First-principles data

| Compound | Symmetry | System | Functional | Remark | Surface energy per unit area [J/m^2] |
|---|---|---|---|---|---|
| AuInSn(10-11) slab | R-3m, #166 | 8.0 Å thick film | PET-OMAD-S (machine-learned potential) | - | 0.66 |
| LiC(010) slab | Immm, #71 | 7.2 Å thick film | PET-MAD-S 1.6 (machine-learned potential) | - | 0.97 |
| CoCuAl2 | Pmn21 | (100) surface, 8.3 Å film | PBE | doubtful: it includes the strain energy of another functional's geometry | 1.23 |
| InGaAl2N4(010) slab | Cm, #8 | 6.5 Å thick film | LDA | doubtful: it includes the strain energy of another functional's geometry | 1.94 |
| FeCo3(11-20) slab | P-6m2, #187 | 3.7 Å thick film | EAM (force field) | - | 2.18 |
| CdZnSSe(11-20) slab | R3m, #160 | 12.0 Å thick film | MACE-MPA-0 (machine-learned potential) | - | 0.18 |
| MoSn2(0001) slab | P6222, #180 | 9.9 Å thick film | LDA | doubtful: it includes the strain energy of another functional's geometry | 1.43 |
| WMo5(100) slab | P2/m, #10 | 10.8 Å thick film | LDA | doubtful: it includes the strain energy of another functional's geometry | 3.59 |